[DFT (r2SCAN)] Ti substituting for Si at the asymmetric 82° grain boundary (-1 3 -2)/(-1 0 1) in C54 TiSi2, lowest arrangement found, 9.93 antisite atoms per nm², with a the shortest axis and c the longest (remark: not checked against measurements; a lower structure may exist; may depend on the cell's size): mean E_seg per antisite atom (vs. substitutional site in bulk TiSi2, negative = bound) = -1.36 eV